Computed values

HfP2O6F2 in P-3m1 / r2SCAN+rVV10 / electron DOS effective mass: 1.5 m₀ / effective density of states in the conduction band at 300 K: 4.6e+19 cm⁻³ / gap to the next-higher conduction band: 0.54 eV / m_h*: 2.4 m₀ / m_h* (DOS): 3.8 m₀ / effective density of states in the valence band at 300 K: 1.8e+20 cm⁻³
Mg3Cs2Br8 in C2/m / r2SCAN+rVV10 / electron DOS effective mass: 0.39 m₀ / effective density of states in the conduction band at 300 K: 6.2e+18 cm⁻³ / gap to the next-higher conduction band: 1.41 eV / m_h*: 3.2 m₀ / m_h* (DOS): 5.4 m₀ / effective density of states in the valence band at 300 K: 3.2e+20 cm⁻³
Sn2Pt2ZrHf in Pm / DFT (r2SCAN) / electron DOS effective mass: 1.8 m₀ / effective density of states in the conduction band at 300 K: 6.1e+19 cm⁻³ / gap to the next-higher conduction band: 0.00 eV / m_h*: 0.72 m₀ / m_h* (DOS): 2.5 m₀ / effective density of states in the valence band at 300 K: 9.6e+19 cm⁻³
IrTiLi4O6 in C2 / DFT (r2SCAN) / electron DOS effective mass: 5.5 m₀ / effective density of states in the conduction band at 300 K: 3.3e+20 cm⁻³ / CB1–CB2 separation within the CBM spin channel: 1.84 eV / energy of the opposite-spin conduction band minimum above the CBM: 1.92 eV / m_h*: 3.7 m₀ / m_h* (DOS): 2.9 m₀
PbCPH6Cl3 in Pm / r2SCAN+rVV10 / electron DOS effective mass: 0.56 m₀ / effective density of states in the conduction band at 300 K: 1e+19 cm⁻³ / gap to the next-higher conduction band: 0.08 eV / m_h*: 0.32 m₀ / m_h* (DOS): 0.31 m₀ / effective density of states in the valence band at 300 K: 4.4e+18 cm⁻³
CrCo2O5 in C2/c / r2SCAN+U / electron DOS effective mass: 7.2 m₀ / effective density of states in the conduction band at 300 K: 4.8e+20 cm⁻³ / CB1–CB2 separation within the CBM spin channel: 0.12 eV / m_h*: 1.9 m₀ / m_h* (DOS): 2.6 m₀ / effective density of states in the valence band at 300 K: 1e+20 cm⁻³
Sr2P7Br in P21/m / DFT (r2SCAN) / electron DOS effective mass: 1.2 m₀ / effective density of states in the conduction band at 300 K: 3.1e+19 cm⁻³ / gap to the next-higher conduction band: 0.00 eV / m_h*: 0.68 m₀ / m_h* (DOS): 2.1 m₀ / effective density of states in the valence band at 300 K: 7.4e+19 cm⁻³
VKCl2F2 in Cmmm / r2SCAN+U / electron DOS effective mass: 11 m₀ / effective density of states in the conduction band at 300 K: 8.5e+20 cm⁻³ / CB1–CB2 separation within the CBM spin channel: 0.01 eV / m_h*: 17 m₀ / m_h* (DOS): 14 m₀ / effective density of states in the valence band at 300 K: 1.3e+21 cm⁻³
V3TiO8 in Cc / r2SCAN+U / electron DOS effective mass: 4.1 m₀ / effective density of states in the conduction band at 300 K: 2e+20 cm⁻³ / CB1–CB2 separation within the CBM spin channel: 0.00 eV / energy of the opposite-spin conduction band minimum above the CBM: 0.84 eV / m_h*: 3.7 m₀ / m_h* (DOS): 4.4 m₀
KBS2 in R-3c / DFT (r2SCAN) / electron DOS effective mass: 8.5 m₀ / effective density of states in the conduction band at 300 K: 6.2e+20 cm⁻³ / gap to the next-higher conduction band: 0.00 eV / m_h*: 1.3 m₀ / m_h* (DOS): 1.5 m₀ / effective density of states in the valence band at 300 K: 4.8e+19 cm⁻³
C13H10Cl2N2O in C2/c / r2SCAN+rVV10 / electron DOS effective mass: 2.2 m₀ / effective density of states in the conduction band at 300 K: 8.1e+19 cm⁻³ / gap to the next-higher conduction band: 0.17 eV / m_h*: 8.5 m₀ / m_h* (DOS): 11 m₀ / effective density of states in the valence band at 300 K: 9e+20 cm⁻³
AlScCa2Se5 in Cmc21 / DFT (r2SCAN) / electron DOS effective mass: 0.80 m₀ / effective density of states in the conduction band at 300 K: 1.8e+19 cm⁻³ / gap to the next-higher conduction band: 0.28 eV / m_h*: 1.1 m₀ / m_h* (DOS): 1.1 m₀ / effective density of states in the valence band at 300 K: 2.7e+19 cm⁻³
RbYTiS4 in P21/m / r2SCAN+rVV10 / electron DOS effective mass: 4.2 m₀ / effective density of states in the conduction band at 300 K: 2.2e+20 cm⁻³ / gap to the next-higher conduction band: 0.05 eV / m_h*: 1.4 m₀ / m_h* (DOS): 3.1 m₀ / effective density of states in the valence band at 300 K: 1.4e+20 cm⁻³
Bi2La4S9 in Pnma / r2SCAN+rVV10 / electron DOS effective mass: 0.78 m₀ / effective density of states in the conduction band at 300 K: 1.7e+19 cm⁻³ / gap to the next-higher conduction band: 0.00 eV / m_h*: 1.1 m₀ / m_h* (DOS): 1.5 m₀ / effective density of states in the valence band at 300 K: 4.5e+19 cm⁻³
YbLa2S4 in I-42d / DFT (r2SCAN) / electron DOS effective mass: 1.1 m₀ / effective density of states in the conduction band at 300 K: 2.8e+19 cm⁻³ / gap to the next-higher conduction band: 0.00 eV / energy separation between the two highest valence bands: 0.00 eV
PuRb2S3 in C2/m / r2SCAN+rVV10 / electron DOS effective mass: 7.7 m₀ / effective density of states in the conduction band at 300 K: 5.4e+20 cm⁻³ / CB1–CB2 separation within the CBM spin channel: 0.06 eV / energy of the opposite-spin conduction band minimum above the CBM: 1.32 eV / m_h*: 7.0 m₀ / m_h* (DOS): 5.9 m₀